Computed values

* Si₂H₆ adsorbed on bare rutile-phase SnO₂(110), coverage 0.78 per nm², intact: r²SCAN+rVV10 (remark: at best metastable, as a reacted form is lower in r2SCAN+rVV10) vacuum level shift ΔE_vac due to adsorption -0.90 eV
* freestanding corundum-type Al₂O₃ (α phase, R-3c) nanosheet with (10-10) faces and a thickness of 12 cation layers, indexed on a 4.8 × 4.8 × 13.0 Å cell, with 9 H2O taken up on each face per 62 Å² cell: PBEsol on r²SCAN+rVV10 geometries (remark: not checked against measurements) ΔE vs. bulk α phase (R-3c) + free H₂O at 0 K -146.8 meV per cation
* ZnGaInO₄ (space group P2/m), Tc incorporated on the Ga sublattice, with its cations ordered, in its lowest form at each charge: DFT-HSE06 (remark: the supercell may bias an open shell's anisotropy; not checked against measurements) formation energy change ΔE_form at the VBM for defect charge +2 and a -1.5% hydrostatic change in cell volume 159 meV, formation energy change ΔE_form at the VBM for defect charge +2 and a +1.5% hydrostatic change in cell volume -153 meV, change in defect formation energy at -2% biaxial strain in the (001) plane for charge state +2, with the Fermi level at the VBM -132 meV, change in defect formation energy at +2% biaxial strain in the (001) plane for charge state +2, with the Fermi level at the VBM 119 meV, strain-induced shift in formation energy for charge state q = +2 with E_F at the valence band maximum, uniaxial stress along [100], ε = -1% -2 meV, strain-induced shift in formation energy for charge state q = +2 with E_F at the valence band maximum, uniaxial stress along [100], ε = +1% -1 meV
* AlNi (space group Pm-3m), Ar bound to the Ni vacancy: RPBE on rescaled r²SCAN geometries (remark: not checked against measurements; the small cell strains the interstitial, raising its energy) common logarithm of the vacancy content per matrix atom that puts half of the Ar in Ar–vacancy complexes at 100 °C -55.8, common logarithm of the vacancy content per matrix atom that puts half of the Ar in Ar–vacancy complexes at 400 °C -30.8, common logarithm of the vacancy content per matrix atom that puts half of the Ar in Ar–vacancy complexes at 800 °C -19.2
* 180° domain wall on (010) in polar orthorhombic (Pca21) HfO₂, with the tetragonal pattern reversed and the polar layers in register, which is locally Pbca, at +1% biaxial strain across the polar axis: HSE06 on r²SCAN+rVV10 geometries (remark: not checked against measurements) domain wall formation energy (DWE) 5.9 mJ/m², domain-wall migration barrier for a one-step shift of the whole wall, with O staying in its cation tetrahedron 595.8 mJ/m²
* 4H-SiC, N in an interstitial position, 4H polytype, charge 0, spin 1/2, about Cs symmetry, nucleus: Si with 4 C at 1.87 to 1.89 Å, 3.09 Å from the atom with the most spin: r²SCAN on HSE06 geometries N↑ − N↓ in the atom's Voronoi cell 0.001 electrons
* self-trapped holes (a peroxide at charge +2) in amorphous In-Ga-Zn oxide (In:Ga:Zn = 4:2:3), charge +2, as a peroxide ion, with O bonded to In at 2.17 Å, In at 2.19 Å, Zn at 2.50 Å, and O bonded to Zn at 2.01 Å, In at 2.28 Å: DFT-r2SCAN (remark: a learned potential made the glass; the holes would rather be in the valence band) distance between the two bonded oxygen atoms 1.478 Å, highest harmonic vibrational frequency of the defect atoms (host fixed) 844 cm⁻¹, mean q_Bader of that O -0.69 e
* breakdown of CCCCC already adsorbed on Al-terminated RuAl(100) into CCCC* and adsorbed C: harmonic transition-state theory on r²SCAN+rVV10//rev-vdW-DF2 (remark: the same calculation in rev-vdW-DF2 missed its lab check on barriers; a much lower path may exist) log10(k_f/s⁻¹) at 200 °C -7.8, log10(k_f/s⁻¹) at 300 °C -4.0, log10(k_f/s⁻¹) at 400 °C -1.4, common logarithm of the rate constant of the back reaction in s⁻¹ per site, at 300 °C and unit coverages 4.6
* the reaction Mo(CH3)Cl3* + H* → MoCl3* + CH4* on Mo(110): harmonic transition-state theory on rev-vdW-DF2 (remark: this method missed its lab check on barriers; probably too high; only an estimate, as no saddle converged; further bonds break past the saddle) common logarithm of the rate constant of the back reaction in s⁻¹ per site, at 300 °C and unit coverages 10.3
* zinc-blende BAs, C incorporated on the B sublattice, neutral, 1 unpaired electron, 1e20 defects/cm³: HSE06 (partly with r²SCAN force constants) + T-matrix and Boltzmann transport (remark: the same calculation in r2SCAN missed its lab check; leaves out scattering by the defect's spin or reorientation; rough, as its electronic state depends on the k-points; the force constants are rough) average phonon-defect relaxation rate 1/τ at 1.5 THz, force-constant change only 0.12 ns⁻¹, average phonon-defect relaxation rate 1/τ at 2 THz, force-constant change only 0.41 ns⁻¹, average phonon-defect relaxation rate 1/τ at 3 THz, force-constant change only 2.7 ns⁻¹, average phonon-defect relaxation rate 1/τ at 4 THz, force-constant change only 14 ns⁻¹, average phonon-defect relaxation rate 1/τ at 6 THz, force-constant change only 33 ns⁻¹, average phonon-defect relaxation rate 1/τ at 8 THz, force-constant change only 32 ns⁻¹
* OH-functionalized Si(111) surface with one group bonded to each top-layer Si, band of the bend of OH bonded to Si (mixed with the motion of the slab's own bonds; 9 modes per cell), 1.2 nm² cell: DFT-PBEsol (remark: not checked against measurements; an idealized termination) infrared intensity per cell for polarization perpendicular to the surface 270 km/mol
* gaseous AlMe(NEtMe), name: (ethylmethylamido)(methyl)aluminium: ωB97M-V//ωB97X-D3(BJ) energy change on structural relaxation of the cation after vertical ionization -1.24 eV, energy change of the anion on relaxation from the neutral geometry -0.30 eV
* α-cristobalite SiO₂(101) with a single-silanol surface concentration of 4.9 × 10¹⁴ cm⁻², reaction O-H* + SiH2I2 → O-SiHI2* + H2 (first ligand exchange), 1.63 nm² cell: transition-state theory on HSE06-D3(BJ)//r²SCAN+rVV10 (remark: r2SCAN+rVV10 missed its lab check on barriers) log10(k_f/s⁻¹) at 300 °C starting from the adsorbed pre-reaction complex -1.0, log10(k_f/s⁻¹) at 400 °C starting from the adsorbed pre-reaction complex 0.9
* single gas-phase pair of neutral Cd and Ba atoms, lowest electronic state found, spin-unrestricted: scalar-relativistic r²SCAN ⟨S²⟩ at 1.4 Å 2.02, ⟨S²⟩ at 1.5 Å 2.02, ⟨S²⟩ at 1.6 Å 2.02, ⟨S²⟩ at 1.8 Å 2.02, ⟨S²⟩ at 2 Å 2.02, ⟨S²⟩ at 2.2 Å 2.02
* dissociative electron attachment to gas-phase Se(SH) giving Se⁻ + SH: r²SCAN-D4//ωB97X-D3(BJ) (remark: not checked against measurements) 0 K thermochemical threshold energy 0.80 eV
* CH₂NH₂* → CH₂NH* + H* on Ni(111): harmonic transition-state theory on r²SCAN+rVV10//rev-vdW-DF2 (remark: the same calculation in rev-vdW-DF2 missed its lab check on barriers) log10(k_f/s⁻¹) at 200 °C 3.9, log10(k_f/s⁻¹) at 300 °C 5.6, log10(k_f/s⁻¹) at 400 °C 6.8, common logarithm of the rate constant of the back reaction in s⁻¹ per site, at 300 °C and unit coverages 2.8